DFT (r2SCAN) predicts that La4PSeS2 (I-4m2, #119) has a ρ_calc of 5.641 g/cm^3, an average distance from each atom to its closest neighbor of 2.955 Å, a unit-cell edge length a of 5.990 Å, a cell length c of 11.97 Å, an avg. distance from Se to its 6 NNs of 3.015 Å and an avg. distance from S to its 6 NNs of 2.992 Å. DFT (PBEsol) gives the Fe-Pd-Ni compound Fe4PdNi5 (Pmmm, #47) a formation enthalpy of -0.03 eV/atom. DFT (PBEsol) gives the Hf-Zr-Ag compound HfZrAg (P4/mmm, #123) an electronic density of states near the Fermi level (within about 0.2 eV) of 0.517 states/eV per atom. hybrid DFT (HSE06) gives the lead tin zinc sulfide PbSn2ZnS4 (P1, #1) a calculated maximum gap around the Fermi energy of 1.605 eV and a calculated HOMO-LUMO energy gap ΔE_HL of 1.605 eV. hybrid DFT (HSE06) predicts that a neutral oxygen monovacancy (V_O) (site 5 of 7) in magnesium zinc oxide Mg2Zn5O7 (Cm, #8) (28-atom cell) has a calculated maximum gap around the Fermi energy of 2.713 eV and a calculated HOMO-LUMO energy gap ΔE_HL of 2.713 eV. HISS predicts that a neutral Fe-on-Nb antisite (site 1 of 5) in Nb14WFe (P4/mmm) (32-atom cell) has an electronic density of states near the Fermi level (within about 0.4 eV) of 0.854 states/eV per atom. DFT (r2SCAN) gives Cl substituting for O (2-fold site) in Rb3NaW2O8 (P-3m1) (1 in 24) a substitution energy of 2.91 eV. r²SCAN+D3(BJ) gives Ga4Al4Te3Se5 (P3m1, #156) a calculated maximum gap around the Fermi energy of 0.942 eV and a calculated HOMO-LUMO energy gap ΔE_HL of 0.942 eV. DFT (PBEsol) gives Sn6TeSe3S4 (P1) a formation enthalpy of -0.37 eV/atom. PET-OMat-S (machine-learned potential) predicts that a neutral aluminum-on-gallium antisite defect (Al_Ga) in indium gallium aluminum nitride In2GaAlN4 (P-42m, #111) (32-atom cell, from the pure elements) has a ΔE_f of -1.79 eV. DFT (r2SCAN) gives a neutral europium-on-zinc antisite defect (Eu_Zn) in Eu-Zn compound EuZn (P4/mmm, #123) (32-atom cell) an electronic density of states near the Fermi level (within about 0.4 eV) of 1.913 states/eV per atom, a spin polarization near the Fermi level of 0.63 %, a cell spin magnetic moment of 7.709 μ_B and a highest spin magnetic moment among all atomic sites of 7.138 μ_B. PET-OMat-S (machine-learned potential) gives the Fe-Co-Ni-Pd compound Fe6Co6NiPd (Amm2, #38) a formation enthalpy of 0.02 eV/atom.